Calculated properties

Calculations on intermetallic Ni2PtAu in P4/mmm with r2SCAN yield a Vzz(Au) of 6.40 ×10²¹ V/m², a gold electric field gradient (EFG) asymmetry parameter of 0.00, an unsigned quadrupole coupling constant (QCC) of Au of 84.7 MHz and a max. NQR freq. (Au) of 42.4 MHz. With PBE0, we obtain for intermetallic HoPt3 in Pm-3m a heat of formation of -1.17 eV/atom. Calculations on NASICON-type BaZr4P6O24 (for T = 300 K) with r2SCAN yield a 50% quantile of the κL-weighted phonon frequency distribution of 92 cm-1. Calculations on Zr2PtAl3 in P63/mmc with r2SCAN yield a Vzz(Pt) of 9.80 ×10²¹ V/m² and a platinum electric field gradient (EFG) asymmetry parameter of 0.11.